Computed values

Task: estimate the SevenNet-l3i5+D3(BJ) (machine-learned potential) result for C₈H₂₀AsLiO₄ (space group C2/c) (P = 3 GPa) (remark: without LO-TO splitting).
Answer: highest zone-center phonon 3153 cm⁻¹

Task: estimate the DFT-PBEsol result for LaZnGa2Al4 (space group P4/mmm) (remark: without LO-TO splitting).
Answer: highest zone-center phonon 342 cm⁻¹

Task: estimate the GFN1-xTB (tight binding) result for BAl₃P₃As (space group P3m1) (remark: without LO-TO splitting).
Answer: highest zone-center phonon 640 cm⁻¹

Q: What does DFT-PBEsol give for Hg₂Zn₅S₇ (space group R3m) (remark: without LO-TO splitting)?
A: The highest zone-center phonon is 336 cm⁻¹.

Q: What does PET-OMat-S (machine-learned potential) give for LaPtAuIn₂ (space group P4/nmm) (remark: without LO-TO splitting)?
A: The highest zone-center phonon is 185 cm⁻¹.

Q: What does PET-OMat-S (machine-learned potential) give for AlGaS₂Se (space group Cm) (remark: without LO-TO splitting)?
A: The highest zone-center phonon is 413 cm⁻¹.

Task: estimate the PET-OMat-S (machine-learned potential) result for Ir₄Ni₅Pt (space group Amm2) (remark: without LO-TO splitting).
Answer: highest zone-center phonon 248 cm⁻¹

Task: estimate the SevenNet-0 (machine-learned potential) result for B₆AlPSb₆ (space group Imm2) (remark: without LO-TO splitting).
Answer: highest zone-center phonon 560 cm⁻¹

Task: estimate the Stillinger-Weber (force field) result for ordered HgSe₀.₆Te₀.₄ (space group Imm2) (remark: without LO-TO splitting).
Answer: highest zone-center phonon 210 cm⁻¹

Task: estimate the EAM (force field) result for FePd (space group Pm3̄m) (remark: not the ground state; without LO-TO splitting).
Answer: highest zone-center phonon 226 cm⁻¹

Q: What does DFT-r2SCAN give for GdBi₂O₄Cl (space group P4/mmm) (remark: without LO-TO splitting)?
A: The highest zone-center phonon is 539 cm⁻¹.

Task: estimate the PET-OMat-S+D3(BJ) (machine-learned potential) result for C6H2Cl2O4 (space group P21/c) (at 1.5 GPa) (remark: without LO-TO splitting).
Answer: highest zone-center phonon 2853 cm⁻¹